Simulation summary

Formula & Space group & Case & Theory & Remark & ¹⁷O isotropic hyperfine coupling constant [MHz] & Oxygen-17 anisotropic hyperfine constant b, defined by A∥ = a + 2b [MHz] & ¹⁷O quadrupole coupling constant [MHz] & Voronoi atomic spin population ρ [electrons] \\
\hline
monoclinic HfO$_4$Zr & Pc, No. 7 & interstitial O ($\mathrm{O_{i}}$), polar orthorhombic phase, Hf and Zr in alternate (001) planes, charge -1, spin 1/2, about C1 symmetry, nucleus: O with 1 O at 2.00 Å, 2 Hf at 2.07 to 2.44 Å and 2 Zr at 2.11 to 2.87 Å, part of the defect and with the most spin & DD-PBE0 on HSE06 geometries & this charge is never the stable one & -58.5 & -88.1 & -8.03 & 0.537 \\